Calculations on the AgNi(CO3)2 (11-1) surface (C2/c, #15) (top layer 2 O, then C, from the bulk band edges) with DFT-HSE06 yield a CBM depth below vacuum of 6.10 eV.
With r²SCAN+rVV10, we obtain for the (010) facet of strontium sulfide SrS3 (Aea2, #41) (top layer S, then SrS, from the bulk band edges) a CBM depth below vacuum of 3.66 eV.
With DFT-r2SCAN, we obtain for the ErZnAsO (102) surface (P4/nmm, #129) (top layer ZnO, then As, from the bulk band edges) (remark: 4f levels left out) a CBM depth below vacuum of 2.71 eV.
With DFT-HSE06, we obtain for the (010) surface of BaY2Si2O7F2 (P-1) (ending in F over O, from the bulk band edges) a CBM depth below vacuum of 0.42 eV.
Calculations on the (010) facet of strontium silver gold oxide Sr2AgAuO4 (C2/m, #12) (top layer O, then 2 Sr, from the bulk band edges) with DFT-r2SCAN yield a CBM depth below vacuum of 1.93 eV.
Calculations on the BiTiSbO6 (10-12) surface (P-31c, #163) (top layer 2 O, then 2 O and TiSb, from the bulk band edges) with DFT-HSE06 yield a CBM depth below vacuum of 4.18 eV.
Calculations on the YAsP4 (10-1) surface (P21/m, #11) (top layer As (out of YAs), then Y (out of YAs) and 2 P, from the bulk band edges) with DFT-HSE06 yield a CBM depth below vacuum of 4.48 eV.
Calculations on the BiSbTe3 (100) surface (P21/m, #11) (top layer Te, then SbTe, from the bulk band edges) with DFT-HSE06 yield a CBM depth below vacuum of 4.42 eV.